Relaxed structures from a DFT study of an O vacancy holding one H in amorphous In-Mg oxide (In:Mg = 5:1)

They can include metastable forms and reference structures, such as a clean host or a free molecule. Learned potentials proposed many of the starting structures, and made any amorphous part.

A periodic cell (HIn50Mg10O84, charge +1), relaxed in r2SCAN:
145
Lattice="12.4123 0 0 0 12.4123 0 0 0 12.4123" pbc="T T T"
In 11.65 2.385 0.095
O 5.513 10.064 0.05
O 7.119 0.273 0.292
Mg 1.829 5.241 0.257
O 5.098 2.658 0.559
Mg 9.511 7.957 0.711
In 5.325 6.801 0.83
O 7.406 7.822 0.826
In 3.649 10.873 0.805
In 10.233 11.459 0.939
O 6.548 5.064 1.013
In 3.061 2.237 1.075
O 3.497 5.929 1.095
O 0.049 11.329 1.072
O 9.607 6.001 1.202
O 0.933 1.846 1.443
In 0.15 9.235 1.787
O 10.409 9.449 1.777
O 2.246 9.644 1.816
O 11.183 3.403 1.886
In 11.534 5.608 1.918
In 6.391 9.455 1.923
O 8.113 10.691 1.875
In 9.164 2.919 1.952
O 1.185 4.892 2.178
In 7.496 0.215 2.36
O 3.042 0.391 2.415
O 9.706 0.57 2.418
O 7.284 2.257 2.363
In 1.012 0.025 2.58
In 5.816 3.741 2.578
Mg 8.169 5.935 2.616
O 4.983 7.899 2.578
O 4.758 10.633 2.612
O 12.037 7.457 2.748
O 3.677 3.452 2.848
In 2.964 5.662 3.046
In 0.469 3.226 3.252
In 9.114 9.278 3.381
O 8.85 4.278 3.524
In 3.397 9.023 3.517
O 6.433 5.604 3.61
O 9.066 7.272 3.843
O 0.113 10.965 3.891
O 12.299 1.318 4.004
O 7.042 9.223 4.005
In 4.309 12.131 3.95
O 2.06 7.408 4.084
O 11.66 4.882 4.163
In 10.729 12.26 4.167
O 6.513 12.351 4.239
Mg 5.989 7.481 4.333
In 0.009 6.78 4.673
O 5.814 3.194 4.784
O 9.438 10.755 4.787
O 3.088 10.686 4.918
In 3.687 3.208 5.005
O 3.592 5.317 4.994
O 1.486 3.196 5.219
In 10.013 4.006 5.202
O 4.095 1.136 5.379
O 4.466 8.329 5.362
In 7.04 4.731 5.522
In 7.342 10.67 5.551
In 6.56 1.461 5.737
In 1.168 10.717 5.726
O 8.345 2.575 5.838
In 8.977 7.374 5.936
O 6.851 6.85 5.979
O 11.132 7.804 6.008
In 0.162 1.703 6.136
In 2.974 7.014 6.078
O 10.847 0.181 6.196
H 5.641 10.817 6.306
O 9.053 5.336 6.514
O 1.008 6.225 6.602
O 10.971 2.944 6.694
O 8.485 9.264 6.728
O 1.392 0.156 6.826
O 2.042 8.913 6.797
In 4.093 9.825 6.886
Mg 10.141 10.548 6.869
O 7.855 12.264 7.003
In 9.395 1.353 7.239
O 3.549 3.229 7.18
In 1.723 4.311 7.197
O 12.124 10.296 7.193
In 3.448 1 7.369
In 0.154 8.193 7.476
O 5.697 1.398 7.653
O 6.542 4.632 7.714
In 5.921 6.865 7.818
O 3.889 6.394 7.923
O 0.798 2.611 8.075
O 3.442 11.421 8.093
O 5.225 8.854 8.396
In 5.228 3.197 8.649
In 8.525 4.937 8.617
Mg 8.22 9.08 8.637
In 0.238 11.905 8.576
Mg 6.739 0.114 8.737
O 10.921 0.695 8.826
O 7.82 7.084 8.769
O 9.078 2.821 8.897
In 11.229 2.944 8.924
O 9.89 10.109 8.916
O 1.776 4.816 9.28
O 3.656 1.701 9.458
O 10.632 5.036 9.536
O 12.379 7.785 9.48
In 3.493 6.048 9.944
O 8.2 0.136 10.058
In 1.868 2.651 10.112
Mg 9.993 11.852 10.087
In 3.317 12.015 10.105
O 1.349 0.423 10.192
O 4.788 4.527 10.18
In 0.141 5.772 10.215
O 5.517 11.748 10.197
O 7.243 9.333 10.326
O 0.052 10.519 10.259
O 6.536 2.411 10.429
In 5.095 9.369 10.44
In 10.812 9.065 10.534
Mg 8.479 2.013 10.655
O 12.28 3.031 10.687
O 7.87 5.153 10.764
In 7.493 7.287 10.955
In 1.365 8.796 10.958
O 3.074 9.995 11.026
O 5.253 7.25 11.101
O 1.991 6.771 11.162
O 9.61 7.453 11.221
In 7.473 11.043 11.498
In 9.855 5.17 11.639
O 9.56 10.515 11.633
Mg 0.264 11.965 11.606
In 5.504 1.042 11.668
In 6.152 4.084 11.658
O 10.939 0.483 11.846
O 2.36 3.482 11.963
O 3.562 0.281 12.167
O 9.447 3.062 12.181
O 12.021 5.361 12.202
O 12.181 8.586 12.219

A periodic cell (HIn50Mg10O84, charge +1), relaxed in HSE06:
145
Lattice="12.4123 0 0 0 12.4123 0 0 0 12.4123" pbc="T T T"
In 11.666 2.366 0.092
O 5.479 10.023 0.056
Mg 1.836 5.231 0.244
O 7.061 0.203 0.327
O 5.083 2.637 0.543
Mg 9.484 7.946 0.721
In 5.306 6.813 0.827
O 7.398 7.831 0.818
In 3.655 10.859 0.809
In 10.247 11.446 0.947
O 6.474 5.059 1.002
In 3.065 2.237 1.084
O 3.462 5.982 1.099
O 0.055 11.316 1.089
O 9.614 5.994 1.206
O 0.941 1.841 1.454
In 0.163 9.209 1.747
O 10.415 9.434 1.775
O 2.252 9.642 1.823
In 9.18 2.913 1.932
O 11.193 3.399 1.858
In 11.549 5.602 1.898
In 6.39 9.458 1.925
O 8.112 10.682 1.908
O 1.185 4.87 2.171
O 7.3 2.257 2.332
In 7.506 0.213 2.372
O 3.035 0.395 2.431
O 9.713 0.539 2.428
In 1.01 0.03 2.585
In 5.843 3.745 2.596
O 5.001 7.9 2.584
O 4.756 10.633 2.617
Mg 8.227 5.926 2.677
O 12.073 7.439 2.725
O 3.711 3.46 2.84
In 2.947 5.657 3.035
In 0.451 3.225 3.252
In 9.11 9.297 3.377
O 8.905 4.25 3.503
In 3.405 9.018 3.519
O 6.491 5.589 3.636
O 9.085 7.3 3.858
O 0.131 11.011 3.928
O 12.28 1.334 4.007
O 7.05 9.23 4.017
In 4.305 12.128 3.954
O 2.067 7.404 4.082
O 11.66 4.886 4.159
In 10.74 12.254 4.181
O 6.511 12.366 4.244
Mg 6.003 7.483 4.337
In 0.02 6.774 4.659
O 5.813 3.2 4.798
O 9.445 10.752 4.794
O 3.094 10.681 4.921
In 3.685 3.211 4.994
O 3.591 5.316 4.966
O 1.485 3.188 5.212
In 10.008 4.021 5.21
O 4.083 1.14 5.371
O 4.463 8.326 5.365
In 7.021 4.735 5.565
In 7.354 10.671 5.56
In 6.56 1.468 5.74
In 1.184 10.734 5.744
O 8.329 2.591 5.852
In 8.982 7.382 5.938
O 6.851 6.857 5.995
O 11.153 7.77 6.007
In 0.153 1.707 6.133
In 2.983 7.004 6.065
O 10.832 0.195 6.198
H 5.654 10.812 6.307
O 9.042 5.347 6.516
O 1.034 6.213 6.585
O 10.961 2.943 6.683
O 8.5 9.261 6.742
O 1.377 0.166 6.842
O 2.041 8.912 6.789
In 4.096 9.818 6.889
Mg 10.144 10.56 6.888
O 7.851 12.282 7.006
In 9.39 1.369 7.23
O 3.54 3.236 7.168
In 1.711 4.299 7.19
O 12.13 10.3 7.193
In 3.45 1.001 7.357
In 0.163 8.196 7.458
O 5.695 1.415 7.65
O 6.539 4.64 7.731
In 5.925 6.89 7.826
O 3.902 6.407 7.915
O 0.773 2.623 8.067
O 3.466 11.433 8.075
O 5.211 8.857 8.405
In 5.211 3.2 8.642
In 8.517 4.948 8.629
In 0.22 11.913 8.583
Mg 6.736 0.139 8.745
Mg 8.229 9.077 8.652
O 10.911 0.7 8.826
O 7.809 7.084 8.788
O 9.082 2.838 8.887
In 11.223 2.948 8.926
O 9.884 10.118 8.935
O 1.752 4.809 9.272
O 3.625 1.7 9.431
O 10.633 5.035 9.548
O 12.377 7.791 9.456
In 3.473 6.026 9.91
O 8.197 0.161 10.075
In 1.854 2.639 10.113
Mg 9.989 11.87 10.099
In 3.324 12.011 10.092
O 1.353 0.403 10.189
O 4.769 4.52 10.171
In 0.136 5.789 10.205
O 0.044 10.52 10.247
O 5.523 11.764 10.204
O 7.235 9.337 10.33
O 6.521 2.412 10.442
In 5.091 9.347 10.45
In 10.808 9.079 10.546
Mg 8.468 2.05 10.636
O 12.273 2.999 10.685
O 7.87 5.154 10.777
In 1.371 8.794 10.909
In 7.492 7.289 10.971
O 3.071 9.98 10.973
O 1.995 6.773 11.121
O 5.268 7.241 11.105
O 9.606 7.47 11.23
In 7.471 11.05 11.473
In 9.854 5.168 11.641
O 9.553 10.534 11.642
Mg 0.271 11.943 11.609
In 5.504 1.029 11.682
In 6.118 4.08 11.654
O 10.962 0.471 11.87
O 2.353 3.464 11.963
O 3.563 0.246 12.163
O 9.453 3.061 12.175
O 12.018 5.377 12.183
O 12.21 8.602 12.187

A periodic cell (HIn50Mg10O84, charge -1), relaxed in r2SCAN:
145
Lattice="12.4123 0 0 0 12.4123 0 0 0 12.4123" pbc="T T T"
In 11.495 2.422 0.1
Mg 2.098 5.33 0.237
O 6.959 0.222 0.339
O 5.074 2.764 0.571
In 3.684 10.836 0.562
Mg 9.362 7.96 0.725
In 10.216 11.431 0.897
O 0.029 11.36 1.034
In 3.024 2.277 1.081
O 7.09 4.633 1.089
O 3.669 5.956 1.228
O 9.601 5.969 1.219
O 0.835 1.908 1.387
In 5.653 6.591 1.424
O 2.182 9.644 1.528
O 7.555 7.833 1.57
In 8.894 3.562 1.72
In 0.074 9.281 1.729
In 11.599 5.682 1.815
O 10.356 9.431 1.758
O 11.03 3.496 1.889
O 8.046 10.703 1.872
In 6.312 9.527 1.989
O 1.211 4.93 2.077
In 7.64 0.273 2.359
O 9.823 0.395 2.409
O 4.654 10.753 2.414
In 0.951 0.1 2.542
O 2.959 0.545 2.46
O 7.469 2.277 2.499
In 5.823 3.608 2.514
O 12.154 7.484 2.709
O 3.668 3.47 2.834
Mg 8.22 6.225 2.762
O 4.856 8.06 2.795
In 2.926 5.705 3.089
In 0.422 3.271 3.173
O 6.222 5.761 3.314
In 3.192 9.161 3.276
In 9.008 9.327 3.378
O 8.691 4.518 3.705
O 0.226 10.978 3.894
In 4.324 12.2 3.853
O 12.271 1.367 3.977
O 9.268 7.378 3.973
O 11.685 4.968 4.087
O 2.089 7.555 4.094
O 6.967 9.275 4.083
In 10.767 12.221 4.176
O 6.488 12.388 4.182
Mg 5.918 7.562 4.436
O 5.81 3.241 4.705
In 12.343 6.887 4.684
O 3.222 10.622 4.846
O 9.392 10.794 4.791
In 3.673 3.259 4.955
O 3.496 5.384 5.017
O 1.488 3.264 5.122
In 10.11 4.057 5.139
O 4.119 1.173 5.326
In 7.213 4.605 5.409
In 6.54 1.474 5.7
In 7.209 10.694 5.656
O 8.317 2.636 5.809
O 6.977 6.645 5.791
In 1.287 10.748 5.759
In 9.005 7.393 6.041
O 11.133 7.94 6.048
In 0.22 1.802 6.086
In 2.93 7.193 6.074
O 4.801 8.145 6.056
O 10.861 0.197 6.19
O 9.249 5.35 6.521
O 10.977 2.944 6.631
O 0.952 6.309 6.559
O 8.501 9.317 6.717
In 4.562 10.195 6.746
O 1.387 0.231 6.769
O 1.998 8.986 6.764
Mg 10.158 10.58 6.795
O 7.859 12.356 6.995
O 3.583 3.237 7.117
In 9.425 1.398 7.186
In 1.896 4.503 7.21
O 12.144 10.381 7.186
In 3.42 1.107 7.318
In 5.797 6.705 7.545
In 0.161 8.278 7.495
O 5.7 1.448 7.631
O 6.561 4.613 7.627
O 3.674 6.077 7.718
O 0.848 2.754 8.012
O 3.411 11.558 7.987
In 8.592 4.944 8.485
O 7.931 7.116 8.469
In 0.217 11.95 8.549
In 5.249 3.233 8.642
Mg 8.342 9.09 8.6
H 4.445 9.512 8.553
Mg 6.753 0.182 8.715
O 10.93 0.755 8.819
O 9.128 2.852 8.816
In 11.288 3.002 8.893
O 9.937 10.167 8.911
O 1.781 4.859 9.329
O 3.65 1.771 9.445
O 10.712 5.093 9.456
O 5.27 7.419 9.493
O 12.381 7.843 9.497
In 3.565 6.141 9.824
In 3.321 12.107 10.021
O 8.175 0.223 10.078
O 1.345 0.47 10.141
In 1.878 2.735 10.114
O 7.179 9.384 10.138
Mg 9.972 11.93 10.093
O 4.652 4.472 10.162
In 0.185 5.831 10.205
In 5.05 9.44 10.247
O 5.51 11.823 10.174
O 0.037 10.561 10.288
O 6.528 2.536 10.443
O 7.939 5.117 10.528
Mg 8.46 2.151 10.567
In 7.294 7.2 10.554
In 10.769 9.099 10.557
O 12.278 3.003 10.703
In 1.345 8.851 10.981
O 3.04 10.085 10.983
O 2.095 6.852 11.158
O 9.391 7.532 11.207
In 7.386 11.07 11.448
In 9.83 5.304 11.509
In 6.131 4.335 11.627
O 9.467 10.534 11.602
Mg 0.255 12.054 11.578
In 5.499 1.181 11.657
O 10.894 0.491 11.809
O 5.83 6.49 11.828
O 9.458 3.176 12.044
O 2.383 3.531 11.975
O 3.568 0.341 12.13
O 11.923 5.465 12.121
O 12.117 8.566 12.186
O 5.54 9.88 12.338

A periodic cell (HIn50Mg10O84, charge -1), relaxed in HSE06:
145
Lattice="12.4123 0 0 0 12.4123 0 0 0 12.4123" pbc="T T T"
In 11.492 2.413 0.099
Mg 2.117 5.32 0.232
O 6.955 0.187 0.354
In 3.685 10.812 0.549
O 5.069 2.748 0.58
Mg 9.34 7.945 0.734
In 10.232 11.42 0.905
In 3.025 2.276 1.095
O 7.087 4.609 1.085
O 0.035 11.349 1.051
O 3.661 5.982 1.234
O 9.602 5.96 1.22
O 0.831 1.909 1.399
In 5.645 6.6 1.429
O 2.184 9.651 1.547
O 7.538 7.836 1.573
In 8.897 3.579 1.716
In 0.081 9.255 1.686
O 10.361 9.417 1.748
In 11.605 5.678 1.798
O 11.028 3.501 1.873
O 8.039 10.696 1.897
In 6.307 9.536 2
O 1.21 4.921 2.075
In 7.653 0.27 2.366
O 9.828 0.343 2.433
O 4.647 10.762 2.405
O 2.946 0.563 2.483
O 7.489 2.272 2.476
In 5.838 3.599 2.514
In 0.947 0.107 2.551
O 12.172 7.472 2.69
O 3.689 3.477 2.828
Mg 8.208 6.227 2.771
O 4.863 8.076 2.801
In 2.922 5.695 3.082
In 0.407 3.268 3.168
O 6.219 5.765 3.296
In 3.196 9.164 3.28
In 9.005 9.341 3.369
O 8.689 4.52 3.721
O 0.246 11.023 3.937
In 4.32 12.199 3.851
O 12.249 1.376 3.978
O 9.246 7.398 3.961
O 11.684 4.971 4.082
O 2.105 7.549 4.086
O 6.972 9.286 4.094
In 10.782 12.206 4.198
O 6.484 12.406 4.179
Mg 5.928 7.569 4.442
O 5.809 3.245 4.701
In 12.378 6.875 4.665
O 3.233 10.619 4.849
O 9.402 10.78 4.798
In 3.669 3.26 4.945
O 3.484 5.379 5.002
O 1.489 3.244 5.096
In 10.111 4.094 5.152
O 4.119 1.175 5.322
In 7.206 4.597 5.422
In 6.529 1.478 5.703
In 7.233 10.695 5.662
O 8.287 2.651 5.832
O 6.975 6.631 5.796
In 1.304 10.759 5.782
In 9.008 7.398 6.015
O 11.152 7.896 6.023
In 0.217 1.811 6.078
In 2.938 7.187 6.068
O 4.802 8.143 6.075
O 10.841 0.201 6.2
O 9.252 5.372 6.538
O 0.974 6.291 6.542
O 10.963 2.939 6.606
O 1.969 8.968 6.735
O 8.52 9.304 6.726
In 4.605 10.206 6.745
O 1.372 0.241 6.786
Mg 10.159 10.594 6.815
O 7.856 12.372 6.996
O 3.57 3.237 7.104
In 9.418 1.414 7.177
In 1.895 4.501 7.219
O 12.145 10.383 7.193
In 3.421 1.109 7.307
In 0.15 8.274 7.47
O 5.697 1.465 7.633
O 6.553 4.619 7.64
In 5.797 6.709 7.556
O 3.677 6.078 7.716
O 0.82 2.777 7.999
O 3.437 11.568 7.973
In 8.58 4.949 8.486
O 7.897 7.115 8.489
In 5.232 3.237 8.642
Mg 8.335 9.084 8.606
H 4.47 9.531 8.553
In 0.199 11.957 8.555
Mg 6.752 0.204 8.72
O 10.925 0.759 8.823
O 9.134 2.863 8.808
In 11.284 3.006 8.895
O 9.923 10.165 8.928
O 1.772 4.851 9.335
O 3.616 1.778 9.419
O 10.723 5.089 9.463
O 5.247 7.422 9.508
O 12.383 7.844 9.469
In 3.561 6.13 9.811
In 3.333 12.114 10.011
O 8.173 0.238 10.085
O 1.352 0.447 10.139
In 1.864 2.729 10.122
Mg 9.969 11.943 10.102
O 4.664 4.479 10.16
In 0.186 5.845 10.199
O 7.176 9.381 10.151
O 5.515 11.837 10.18
In 5.054 9.436 10.252
O 0.026 10.561 10.278
O 6.516 2.53 10.462
O 7.952 5.116 10.526
Mg 8.453 2.172 10.557
In 7.291 7.196 10.561
In 10.759 9.11 10.565
O 12.273 2.973 10.703
In 1.345 8.85 10.926
O 3.036 10.077 10.965
O 2.096 6.853 11.132
O 9.387 7.54 11.214
In 7.39 11.075 11.433
In 9.834 5.302 11.503
In 6.136 4.33 11.627
O 9.466 10.552 11.612
Mg 0.258 12.037 11.579
In 5.513 1.167 11.689
O 10.91 0.482 11.832
O 5.862 6.471 11.843
O 9.465 3.179 12.042
O 2.385 3.513 11.981
O 3.584 0.316 12.128
O 11.912 5.484 12.105
O 12.14 8.576 12.149
O 5.529 9.869 12.337

A periodic cell (HIn50Mg10O84, charge +1), relaxed in r2SCAN:
145
Lattice="12.4123 0 0 0 12.4123 0 0 0 12.4123" pbc="T T T"
In 11.622 2.398 0.099
O 5.541 10.133 0.083
O 7.196 0.279 0.275
Mg 1.849 5.244 0.264
O 5.11 2.673 0.56
Mg 9.495 7.957 0.679
O 7.396 7.835 0.8
In 3.632 10.934 0.835
In 5.36 6.776 0.86
In 10.219 11.466 0.926
O 6.597 5.046 0.992
O 0.038 11.336 1.048
In 3.058 2.253 1.052
O 3.532 5.907 1.1
O 9.604 6.009 1.194
O 0.927 1.873 1.425
O 10.403 9.439 1.738
In 0.144 9.249 1.795
O 2.245 9.643 1.79
O 11.16 3.411 1.908
In 11.537 5.624 1.913
In 6.395 9.466 1.937
O 8.125 10.684 1.923
In 9.148 2.904 1.985
O 1.187 4.907 2.173
In 7.481 0.201 2.368
O 3.028 0.367 2.362
O 9.691 0.58 2.418
O 7.264 2.237 2.396
In 5.796 3.732 2.543
In 0.983 0.045 2.551
Mg 8.162 5.921 2.592
O 4.993 7.914 2.578
O 4.754 10.638 2.626
O 3.66 3.45 2.845
O 12.026 7.47 2.764
In 2.97 5.665 3.046
In 0.47 3.236 3.252
In 9.144 9.241 3.359
In 3.386 9.024 3.484
O 8.8 4.275 3.58
O 6.403 5.617 3.553
O 9.049 7.247 3.835
O 0.076 10.947 3.83
In 4.281 12.16 3.928
O 12.302 1.312 4.004
O 7.053 9.219 4.037
O 2.076 7.407 4.086
O 11.663 4.887 4.166
In 10.709 12.264 4.153
Mg 5.984 7.479 4.328
O 6.493 12.288 4.293
In 0.009 6.788 4.68
O 5.828 3.192 4.761
O 9.501 10.687 4.798
O 3.055 10.707 4.904
In 3.701 3.236 5.004
O 3.647 5.345 4.992
O 1.492 3.193 5.221
In 10.049 3.972 5.208
O 4.082 1.159 5.36
In 7.107 4.711 5.417
O 4.475 8.383 5.369
In 7.445 10.673 5.514
In 6.56 1.465 5.722
In 1.086 10.713 5.667
O 8.395 2.484 5.807
O 6.86 6.814 5.947
In 8.982 7.352 5.927
O 11.118 7.806 6.02
In 0.177 1.67 6.135
In 2.985 7.006 6.077
O 10.845 0.136 6.191
O 9.071 5.307 6.504
O 1.019 6.225 6.601
O 10.992 2.909 6.707
O 1.409 0.113 6.827
O 2.008 8.9 6.766
O 8.465 9.235 6.769
In 3.914 9.857 6.788
Mg 10.178 10.494 6.868
O 7.786 12.192 7
In 9.399 1.299 7.248
O 3.56 3.274 7.176
In 1.685 4.289 7.186
O 12.138 10.27 7.201
In 3.434 1.041 7.348
In 0.142 8.164 7.498
O 5.704 1.407 7.632
O 6.58 4.574 7.662
In 5.977 6.696 7.792
O 3.93 6.623 7.989
O 3.618 11.46 8.042
O 0.822 2.573 8.076
O 5.267 8.996 8.317
H 6.017 9.607 8.251
In 5.245 3.182 8.641
In 8.565 4.882 8.6
In 0.248 11.874 8.581
Mg 6.728 0.146 8.749
Mg 8.388 8.98 8.687
O 10.936 0.668 8.817
O 7.819 7.043 8.754
O 9.086 2.776 8.897
In 11.242 2.906 8.928
O 9.964 10.086 8.923
O 1.795 4.815 9.261
O 3.667 1.71 9.434
O 10.64 5.005 9.53
O 12.396 7.764 9.502
O 8.224 0.124 10.021
In 3.485 6.036 9.96
In 1.878 2.64 10.107
O 4.875 4.59 10.117
Mg 10.016 11.838 10.088
In 3.354 12.026 10.081
O 1.379 0.41 10.173
In 0.148 5.743 10.222
O 7.2 9.322 10.24
O 5.545 11.738 10.207
O 0.08 10.509 10.283
O 6.544 2.384 10.425
In 10.862 9.057 10.571
In 5.072 9.354 10.571
Mg 8.493 1.984 10.673
O 12.294 3.014 10.689
O 7.883 5.135 10.741
In 7.477 7.261 10.943
In 1.39 8.775 10.986
O 3.085 10.006 11.001
O 5.245 7.265 11.109
O 1.99 6.742 11.191
O 9.591 7.459 11.185
In 7.478 11.042 11.445
In 6.174 4.075 11.637
In 9.851 5.156 11.638
O 9.546 10.496 11.624
Mg 0.278 11.983 11.598
In 5.538 1.033 11.705
O 10.93 0.483 11.825
O 2.403 3.509 11.931
O 3.58 0.312 12.141
O 9.437 3.054 12.197
O 12.003 5.332 12.204
O 12.197 8.553 12.239

A periodic cell (HIn50Mg10O84, charge +1), relaxed in HSE06:
145
Lattice="12.4123 0 0 0 12.4123 0 0 0 12.4123" pbc="T T T"
In 11.639 2.373 0.094
O 5.488 10.093 0.1
Mg 1.86 5.238 0.247
O 7.12 0.21 0.312
O 5.097 2.656 0.547
Mg 9.473 7.944 0.694
O 7.388 7.843 0.791
In 5.346 6.787 0.86
In 3.639 10.941 0.866
In 10.236 11.448 0.933
O 6.531 5.044 0.984
In 3.062 2.253 1.058
O 3.502 5.958 1.104
O 0.048 11.322 1.063
O 9.611 5.998 1.198
O 0.941 1.862 1.436
O 10.411 9.423 1.739
In 0.159 9.224 1.754
O 2.254 9.649 1.807
O 11.177 3.403 1.876
In 11.553 5.614 1.889
In 6.395 9.467 1.943
O 8.122 10.675 1.949
In 9.169 2.897 1.966
O 1.19 4.881 2.162
In 7.494 0.199 2.378
O 3.031 0.356 2.376
O 9.701 0.551 2.422
O 7.285 2.238 2.362
In 0.988 0.044 2.555
In 5.824 3.732 2.558
Mg 8.216 5.91 2.649
O 5.013 7.91 2.589
O 4.758 10.632 2.648
O 12.069 7.448 2.732
O 3.693 3.454 2.836
In 2.955 5.656 3.034
In 0.458 3.231 3.249
In 9.14 9.261 3.357
In 3.398 9.015 3.49
O 8.86 4.245 3.558
O 6.462 5.595 3.583
O 9.071 7.274 3.845
O 0.092 10.987 3.863
In 4.28 12.149 3.945
O 12.293 1.324 4.003
O 2.085 7.399 4.081
O 7.06 9.227 4.052
O 11.67 4.887 4.157
In 10.724 12.258 4.16
Mg 6.002 7.478 4.335
O 6.5 12.304 4.298
In 0.024 6.781 4.659
O 5.827 3.193 4.772
O 9.506 10.691 4.799
O 3.059 10.697 4.917
In 3.699 3.235 4.994
O 3.64 5.338 4.966
O 1.491 3.186 5.213
In 10.052 3.998 5.216
O 4.069 1.162 5.355
O 4.471 8.374 5.376
In 7.092 4.705 5.464
In 7.46 10.68 5.522
In 6.56 1.469 5.728
In 1.096 10.729 5.684
O 8.365 2.523 5.835
In 8.992 7.362 5.925
O 6.866 6.817 5.962
O 11.141 7.767 6.009
In 0.17 1.678 6.129
In 2.992 6.993 6.062
O 10.83 0.157 6.188
O 9.064 5.321 6.509
O 1.044 6.212 6.583
O 10.984 2.912 6.693
O 1.391 0.124 6.839
O 2.005 8.896 6.762
O 8.486 9.234 6.773
In 3.908 9.844 6.796
Mg 10.174 10.517 6.888
O 7.794 12.208 7.004
In 9.396 1.323 7.235
O 3.552 3.275 7.165
In 1.68 4.279 7.178
O 12.136 10.274 7.197
In 3.438 1.038 7.34
In 0.146 8.166 7.474
O 5.706 1.423 7.632
O 6.574 4.593 7.686
In 5.983 6.718 7.798
O 3.944 6.62 7.979
O 3.629 11.467 8.026
O 0.797 2.587 8.069
O 5.256 9.002 8.333
H 5.99 9.627 8.285
In 5.228 3.186 8.636
In 8.56 4.898 8.612
In 0.231 11.885 8.585
Mg 8.374 8.991 8.693
Mg 6.73 0.166 8.756
O 10.925 0.677 8.814
O 7.808 7.051 8.774
O 9.092 2.798 8.885
In 11.238 2.911 8.928
O 9.945 10.099 8.941
O 1.769 4.81 9.252
O 3.641 1.706 9.412
O 10.639 5.005 9.539
O 12.386 7.77 9.473
In 3.466 6.016 9.922
O 8.219 0.152 10.044
In 1.864 2.627 10.107
O 4.843 4.572 10.118
Mg 10.01 11.859 10.1
In 3.36 12.016 10.07
O 1.383 0.391 10.17
In 0.141 5.763 10.208
O 5.549 11.758 10.214
O 7.186 9.33 10.252
O 0.065 10.512 10.264
O 6.53 2.393 10.437
Mg 8.482 2.026 10.648
In 10.849 9.073 10.576
In 5.063 9.324 10.594
O 12.286 2.985 10.687
O 7.883 5.139 10.754
In 1.388 8.774 10.925
O 3.078 9.98 10.917
In 7.482 7.266 10.958
O 1.994 6.746 11.149
O 5.264 7.25 11.117
O 9.589 7.476 11.198
In 7.472 11.052 11.427
In 6.142 4.078 11.634
In 9.851 5.15 11.64
O 9.536 10.517 11.633
Mg 0.286 11.957 11.598
In 5.531 1.027 11.709
O 10.956 0.467 11.848
O 2.392 3.49 11.932
O 3.579 0.281 12.137
O 9.448 3.05 12.187
O 11.998 5.354 12.18
O 12.224 8.575 12.201
